formula	space group	case	functional	remark	result
amorphous oxide of Ga and Zn in the atomic ratio 1:1	-	random atom, defectless	HSE06 ΔSCF on r2SCAN geometries	not checked against measurements; a learned potential made the glass	average O 1s chemical shift from the mean oxygen binding energy in the defect-free film (64 sites) -0.07 eV; lowest of 64 site-resolved oxygen 1s binding-energy shifts, with the oxygen mean in the defect-free film taken as zero -1.07 eV; maximum ΔE<sub>B</sub>(O 1s) over 64 sites, referenced to the mean for O in the defect-free film 0.51 eV; dispersion (1 s.d.) of oxygen 1s core-level shifts among 64 sites 0.36 eV; ΔE<sub>B</sub>(O 1s) averaged over the 27 sites with a first coordination shell of 2 Ga and 1 Zn, measured from the mean O value in the film without defects -0.03 eV; ΔE<sub>B</sub>(O 1s) averaged over the 5 sites with a first coordination shell of 2 Ga and 2 Zn, measured from the mean O value in the film without defects -0.09 eV
clean (0001) surface of β-Si<sub>3</sub>N<sub>4</sub>	-	C atom (bonded to 2 H and C, and to N of the surface) of intact adsorbed C2H4, surface coverage 0.67 nm⁻²	PBEsol ΔSCF on r2SCAN+rVV10 geometries	its lab check passed, but had no case like this; the surface is metastable, as it has a lower form	BE(C 1s) relative to E<sub>vac</sub> of the surface prior to adsorption (single-line experimental calibration) 291.43 eV
amorphous In-Ga-Zn oxide (In:Ga:Zn = 3:2:1)	-	O atom (bonded to 1 In and 2 Ga; 2.57 Å from the defect) at an O vacancy holding two H (charge 0; as two H on metals; the missing O was bonded to 3 In and 1 Ga; nearest metals In at 2.1 Å, Ga at 2.2 Å, In at 2.4 Å, In at 2.4 Å and Ga at 3.7 Å)	r²SCAN	such values missed their lab check; a learned potential made the glass	¹⁷O quadrupole coupling constant (C_Q) 5.17 MHz; asymmetry parameter of the nuclear quadrupole interaction 0.70
P21/c monoclinic phase of HfO<sub>2</sub> with Na dopants at 6.25% of cation sites and charge-neutralizing O vacancies at 4.69% of sites	-	zero external stress, random alloy modelled by one Hf<sub>30</sub>Na<sub>2</sub>O<sub>61</sub> SQS	LDA	not checked against measurements	mean optical dielectric constant 4.77
polar orthorhombic (Pca21) Hf0.5Zr0.5O2 with Sr on 3.12% of the cation sites, compensating vacancies on 1.56% of the O sites and uncompensated vacancies on 3.12% of the O sites	-	stress-free, one quasi-random Zr16Hf15SrO61 cell	PBEsol	not checked against measurements	theoretical bandgap energy (counting any defect levels) 0.98 eV
cleavage of CH<sub>3</sub>CH<sub>2</sub>CH<sub>2</sub>CH<sub>2</sub>* into CH<sub>3</sub>CH<sub>2</sub>CH<sub>2</sub>CH* and H* on the Al/Cu-terminated (101) surface of θ-phase CuAl<sub>2</sub>	-	-	r2SCAN+rVV10//rev-vdW-DF2	not checked against measurements	ΔE<sub>r</sub> (each adsorbed species calculated separately) 0.48 eV
reaction Sc(Me-amd)Cp2* → ScCp2* + Me-amd* on Al/Sc-terminated Al3Sc(111) precovered with 2.0 Me-amd per nm²	-	2.03 nm² cell, Me-amd: N,N'-dimethylacetamidinate	RPBE//rev-vdW-DF2	the reactant is unbound in this method, so this means little	activation energy from the adsorbed reactant 4.09 eV
elementary step H<sub>2</sub>(ads) + I(ads) → HI(ads) + H(ads) on Mo/Si-terminated tetragonal MoSi<sub>2</sub>(110)	-	-	RPBE//rev-vdW-DF2	not checked against measurements	ΔE<sub>r</sub> (each adsorbed species calculated separately) 1.34 eV
aqueous reaction between the OH⁻ anion and Si(SiH<sub>3</sub>)<sub>3</sub>-H (a cluster analogue of silicon) that breaks the Si–H bond	-	associative pathway, 4 additional explicit waters, etchant concentration 1 mol/L	DLPNO-CCSD(T)/CBS//B3LYP-D4 plus ωB97M-V/SMD solvation	this method missed its lab check	reactant-complex free energy at 25 °C, referenced to the free reactants 30.6 kJ/mol; ΔG of TS1 for Si-O bond formation at 25 °C with respect to the separate reactants 59.2 kJ/mol; free energy ΔG of the reaction intermediate referenced to infinitely separated reactants (adduct, 25 °C) 46.1 kJ/mol; Gibbs free energy of TS2 (Si–H bond cleavage with H transfer) relative to the separated reactants at 25 °C 88.9 kJ/mol; Gibbs free energy change from the separated reactants to the product complex at 25 °C -51.6 kJ/mol
germanium	-	bismuth–vacancy pair (V<sub>Ge</sub>–Bi<sub>Ge</sub>), at the measured lattice, charge 0, spin 1/2, about Cs symmetry, nucleus: Bi with 3 Ge at 2.76 to 2.77 Å, part of the defect, 3.28 Å from the atom with the most spin	PBEsol on HSE06 geometries	probably depends on the cell's size; sensitive to the k-mesh; rough, as it's sensitive to the k-mesh; the isotropic part lacks core polarization	²⁰⁹Bi isotropic hyperfine parameter a -8.38 MHz; b for ²⁰⁹Bi (A∥ = a + 2b) 1.35 MHz
coherent epitaxial film of Al<sub>0.25</sub>Ga<sub>0.75</sub>N on the (0001) surface of GaN	-	Al atom (bonded to 3 N at 1.86 Å; 2.1 Å from the defect's centre; 0.9 Å into the Al0.25Ga0.75N from the interface at the N face (000-1) of GaN) at an N vacancy (charge +1; 1.6 Å into the Al0.25Ga0.75N from the interface at the N face (000-1) of GaN) in a stack	PBEsol ΔSCF on HSE06 geometries	atoms' shifts narrowly missed their lab check; one small model of the interface; the alloy is an ordered stand-in; the frozen core made Al's shifts 12% off in test molecules	Al 2p chemical shift relative to the same atom in the absence of the defect 0.72 eV; initial-state Al 2p binding energy shift relative to the same atom in the defect-free structure 1.07 eV; screening part of the defect-induced Al 2p core-level shift (same atom, with vs. without the defect) -0.35 eV
reaction MoCp(CO)2(NO)* → MoCp(CO)2* + NO* on Mo(321) precovered with 10.8 NH per nm²	-	periodic surface cell of 1.67 square nanometres	harmonic transition-state theory on rev-vdW-DF2	this method missed its lab check on clean surfaces' barriers; the barrier may be far too high, as the path may not begin at the reactant's lowest pose; only an estimate, as no saddle converged; may be too fast, as any rise to the separated fragments isn't counted	log10 of the reactive sticking coefficient at 300 °C, neglecting site blocking by the layer -1.6
Ir(C<sub>2</sub>H<sub>4</sub>)<sub>2</sub>(acac)/purge/N<sub>2</sub>H<sub>4</sub>/purge cycle for thermal ALD of Ir on Ir(211)	-	doses: 10 Pa for 2 s then 100 Pa for 10 s, with 5 s purges, acac: acetylacetonate	a mean-field microkinetic model on r2SCAN+rVV10//rev-vdW-DF2 (worse than guessing on published processes)	this model missed its lab check; every site acts as a step edge in the model; the model has no sink for the precursor's carbon, so any that stays limits growth	bottom of the ALD process temperature window, scan of 50–400 °C 375 °C
Al vacancy near the interface of pseudomorphic Al<sub>0.5</sub>Ga<sub>0.5</sub>N on GaN(0001)	-	distance 4.1 Å into the Al<sub>0.5</sub>Ga<sub>0.5</sub>N from interface 1, Ga-face GaN(0001) against Al<sub>0.5</sub>Ga<sub>0.5</sub>N, site coordinated by 4 N	TASK	one site in one model; the defect moves or rebonds away from this site; not converged with the cell's size; the same calculation in HSE06 missed its lab check	effective correlation energy U_eff at charge state +3 1.05 eV
In-Ga-Zn oxide (amorphous, 5:1:3 metal atomic ratio)	-	O atom (bonded to 4 In at 2.12 to 2.41 Å), quenched, defect-free, sample ID 6	r2SCAN with semicore states	such values missed their lab check; a learned potential made the glass; the sign means little, as η is near 1	¹⁷O quadrupole coupling constant (C_Q) -2.64 MHz
rutile GeO<sub>2</sub>, clean (110) surface	-	ordered monolayer of the carboxylic acid C9H18O2 (R-COOH → RCOO* + H*, R = octyl, H* on a surface anion), coverage 3.74 molecules nm⁻², 2 per surface cell	optB88-vdW on rev-vdW-DF2 geometries	this kind of calculation missed its lab check; sensitive to the slab's thickness; such changes were mostly too negative	Φ<sub>coated</sub> − Φ<sub>uncoated</sub> (step in E<sub>vac</sub> at zero band bending) -2.50 eV
cleavage of SiH<sub>4</sub>* into SiH<sub>3</sub>* + H* on a NiSi<sub>2</sub>(111) slab terminated by Si and pre-covered by 5.2 CH<sub>2</sub>CHCH<sub>2</sub> per nm²	-	periodic surface cell of 1.15 square nanometres	harmonic transition-state theory on RPBE//rev-vdW-DF2	the layer has a lower arrangement that the search missed; the surface itself rearranges; the search may have missed a lower arrangement of the layer	log10 of the reactive sticking coefficient at 300 °C, neglecting site blocking by the layer -20.8
zinc sulphide	F-43m, #216	substitutional Cl on the S site at the S-core 30° Shockley partial, Burgers vector 1/6⟨112⟩, line along ⟨110⟩, glide plane (111), core structure: glide set, unreconstructed, one defect per 15.2 Å of line	HSE06 on r2SCAN geometries	the same calculation in r2SCAN missed its lab check in Si; includes the potential of a charged line, which depends on the cell	defect–dislocation interaction energy, attraction counted as positive, Fermi energy 1.42 eV above the valence band edge 1.44 eV; defect–dislocation interaction energy, attraction counted as positive, Fermi energy 3.14 eV above the valence band edge 1.44 eV
HfO<sub>2</sub> (orthorhombic, Pca21, polar) with 1.56% of the anions replaced by N and 1.56% by F	-	crossing pathway (O through the cation planes, via Pbcm), uniform ferroelectric switching in a Hf<sub>32</sub>O<sub>62</sub>NF supercell at zero stress	r2SCAN+rVV10	not checked against measurements	ΔE<sub>sw</sub> (switching barrier) 163.7 meV per formula unit; energy of the polarization-reversed state with respect to the starting state, for a fixed dopant arrangement 3.3 meV per formula unit; P<sub>sp</sub> (half the switching charge along c) 67.3 μC cm⁻²
gas-phase proton-transfer reaction SiCl<sub>2</sub>(OH)<sub>2</sub> + H<sub>2</sub>O → SiCl(OH)<sub>3</sub> + HCl	-	-	ωB97X-D3(BJ)	-	reacting Si-Cl bond length in reactant 1 2.04 Å; Mayer bond order in reactant 1 of the Si–Cl bond involved in the reaction 1.18; q<sub>Hirshfeld</sub>(Si) in the first reactant 0.47 e; R_H–O (reacting bond in reactant 2) 0.96 Å; MBO of the reacting H–O bond in reactant 2 1.00
vapor-phase ligand metathesis of In(C<sub>2</sub>H<sub>5</sub>)<sub>2</sub>(CH<sub>3</sub>) with Zn(C<sub>2</sub>H<sub>5</sub>)<sub>2</sub> giving In(C<sub>2</sub>H<sub>5</sub>)<sub>3</sub> and Zn(C<sub>2</sub>H<sub>5</sub>)(CH<sub>3</sub>)	-	-	PBE0-D3(BJ)//ωB97X-D3(BJ)	not checked against measurements	Δ<sub>r</sub>H(298 K) -4.2 kJ/mol
amorphous oxide of Ga and Zn in the atomic ratio 2:1	-	O atom (bonded to 3 Ga and 1 Zn; 3.24 Å from the defect) at an O vacancy (charge +2; the missing O was bonded to 2 Ga and 1 Zn; nearest metals Zn at 2.4 Å, Ga at 2.5 Å, Ga at 2.8 Å, Ga at 2.9 Å and Zn at 3.3 Å)	HSE06 on r2SCAN geometries	such values missed their lab check; a learned potential made the glass	¹⁷O quadrupole coupling constant (C_Q) 4.26 MHz
interstitial H near the interface of amorphous Al2O3 on ZnO(11-20)	-	5.5 Å from interface 1 on the ZnO side, binds 1 O when charged +1 and 3 Zn when charged -1	HSE06	one site in one model	net spin magnetic moment in charge state -1 0.00 Bohr magnetons; H–Zn bond length, the shortest bond of the H atom, in charge state -1 1.829 Å; IAO charge on the hydrogen atom (q = -1) -0.58 e
amorphous SiO<sub>2</sub> with a surface OH density of 4.1 nm⁻²	-	band of the symmetric Si-Cl stretch of Cl bonded to Si (mixed with the skeletal bend at Si bonded to C, two Cl and O; one mode per cell) at the reacting site before the step O-H* + O-Si(nPr)Cl2* → (O)2Si(nPr)Cl* + HCl (earlier: Si(nPr)Cl3 binds at O-H and loses Cl as HCl), slab model with a cell area of 1.5 nm²	PBEsol	not checked against measurements; one small patch, and a learned potential made the glass; less sure, as it couples to atoms that were held; rough, from few k-points	total in-plane IR intensity per cell (both components added) 65 km/mol
silicon	-	interstitial hydrogen, charge state +1	PBEsol (partly with r2SCAN force constants) + T-matrix	not checked against measurements; rough, as an atom is too loosely held to be harmonic; rough, as it relaxed to another structure than r2SCAN's; that move may be an artifact of one k-point; rough, as its distortion may be an artifact of one k-point	frequency of the lowest phonon-scattering resonance, sharp or broad, determined from scattering phase shifts 2.9 THz
amorphous In-Ga-Zn oxide (In:Ga:Zn = 1:1:4)	-	Ga atom (bonded to 4 O at 1.81 to 1.87 Å), defect-free, quenched sample 6	LAK on r2SCAN geometries	such values missed their lab check; a learned potential made the glass	⁷¹Ga quadrupolar coupling constant C_Q 11.4 MHz
GeAsSe	Pnna	interstitial F, in the growth that favours it most, with chemical potentials relative to the elements of -3.22 eV for F	r2SCAN+rVV10 with HSE06 band edges	a lower state may be missing; not checked against measurements	defect formation energy of the +3 charge state for E<sub>F</sub> at the valence band edge 1.09 eV; defect formation energy of the +2 charge state for E<sub>F</sub> at the valence band edge 1.23 eV
ordered AlSb<sub>0.125</sub>As<sub>0.875</sub>	F-43m, #216	nickel replacing aluminum, ordered alloy, 16e, local environment 3As+1Sb, average bond 2.49 Å	r2SCAN with HSE06 band edges	this method missed its lab check on levels	zero-phonon energy for electron capture at a centre of charge 0 0.90 eV; relaxation energy for electron capture in charge state 0 0.15 eV; mean energy of the phonons coupled to electron capture by a center of charge 0 36 meV; Huang–Rhys factor (lower bound) for electron capture in the 0 charge state 4.1; classical energy barrier to non-radiative electron capture by the defect in charge state 0 0.97 eV; FWHM at 300 K of the luminescence from electron capture by a centre of charge 0 0.22 eV
I-doped In<sub>2</sub>O<sub>3</sub> (Ia-3, 4.8×10²⁰ cm⁻³, 1.04% of O sites substituted)	-	neutral dopants on a regular lattice, r2SCAN cell of the dopant-free crystal, SOC off	LAK on r2SCAN geometries	not checked against measurements	host-core-aligned shift of the valence band maximum (VBM) with doping -0.017 eV; fraction of spectral weight preserved at the valence band edge 94 %; I character at the top of the valence band 1.9 %; doping-induced conduction band edge shift (aligned at the host cores) 0.018 eV; remaining spectral weight at the bottom of the conduction band 98 %; fraction of the conduction band edge state on iodine 0.7 %
vanadium nitride	P-6m2, #187	manganese diffusion via vacancies, substitutional on the V site, paired with a V vacancy, chemical potentials limited by the elemental phases or spontaneous vacancy formation, competing compounds neglected	PBEsol on r2SCAN geometries	the same calculation in r2SCAN missed its lab check; diffusion in real samples may be far faster	activation energy of diffusion with equilibrium vacancies, V-rich 7.34 eV; activation energy of diffusion with equilibrium vacancies, N-rich 4.58 eV
the gas-phase silylation MoI4 + SiHCl3 → Mo(SiCl3)I3 + HI	-	-	r2SCAN-D4//ωB97X-D3(BJ)	not checked against measurements	Δ<sub>r</sub>H(298 K) 96.0 kJ/mol
a C dangling bond (backed by three Si, a C adatom over a second-layer C) with added Cl near the interface of SiO2 on the polar faces of 4H-SiC	-	0.4 Å into the amorphous SiO2 from interface 1, the Si face, (0001), of 4H-SiC against SiO2	TASK	one site in one model; one charge is only metastable; a lower structure may be missing; a nearby site is lower; a lower state of another sort isn't counted; the same calculation in HSE06 missed its lab check	(+1/0) charge transition level above the VBM of 4H-SiC -0.15 eV